Crystal	System	Functional	Remark	Change in the ferromagnetic slab's spin moment on coating [μB per molecule]
pristine (111) facet of Ni	ordered monolayer of C6H6O (R-OH → RO* + ½ H2, R = phenyl), areal density 3.21 nm⁻², 1-molecule supercell	BEEF-vdW on rev-vdW-DF2 geometries	not checked against measurements; uncertain by about 0.2 μB	-0.4